Calculated properties

Q: What does r²SCAN give for samarium oxyfluoride (No. 166)?
A: The spin polarisation near the Fermi level is 100 % and the largest spin moment on one atom is 4.946 μB.

Q: What does MACE-MPA-0 (machine-learned potential) give for Si₂C₃ (No. 8)?
A: The formation energy is 0.26 eV/atom.